Calculations on PbCdSn2Se4 [Pmmm] with r2SCAN0 (remark: doubtful: the k-mesh, or the interpolation on it, may be too coarse) yield a calculated widest gap near the Fermi level of 0.318 eV and a calculated gap between filled and empty levels of 0.318 eV.
As measured, undoped Sb2S3 (Pnma) has a band gap of 1.7 eV (0 K). With hybrid DFT (HSE06), we obtain for Cr substituting for Sb (3-fold site) in stibnite Sb2S3 [Pnma] (1 in 16) a calculated widest gap near the Fermi level of 1.617 eV, a calculated gap between filled and empty levels of 1.617 eV, a net spin moment of the cell of 3 μB and a largest spin moment on one atom of 3.081 μB.
With PBEsol+D3(BJ), we obtain for a neutral tellurium monovacancy (VTe) (site 4 of 7) in Cd8SeTe7 [R3m] (48-atom host supercell) a calculated widest gap near the Fermi level of 0.574 eV and a calculated gap between filled and empty levels of 0.574 eV.
Calculations on a neutral oxygen monovacancy (VO) (site 3 of 3) in Cs3MnO3 [P1] (28-atom host supercell) with hybrid DFT (HSE06) yield a calculated widest gap near the Fermi level of 1.043 eV, a calculated gap between filled and empty levels of 1.043 eV, a net spin moment of the cell of 0.000 μB and a largest spin moment on one atom of 3.808 μB.
Calculations on antimony incorporated on the sulfur sublattice (SbS) in Pt2SSe [P-4m2] (site fraction 1/8) with DFT (r2SCAN) yield a calculated widest gap near the Fermi level of 0.299 eV and a calculated gap between filled and empty levels of 0.000 eV.
Calculations on a neutral tellurium monovacancy (VTe) (site 2 of 5) in Mg2Cd4SeTe5 [Pmm2] (24-atom host supercell) with hybrid DFT (HSE06) yield a calculated widest gap near the Fermi level of 1.742 eV and a calculated gap between filled and empty levels of 1.742 eV.
With DD-RSH-CAM, we obtain for K2PbHgCl6 [R3] a calculated widest gap near the Fermi level of 4.093 eV and a calculated gap between filled and empty levels of 4.093 eV.
Calculations on a neutral selenium monovacancy (VSe) in K2Li2SeTe [P4mm] (48-atom host supercell) with v2-sregTM yield a calculated widest gap near the Fermi level of 1.845 eV and a calculated gap between filled and empty levels of 1.011 eV.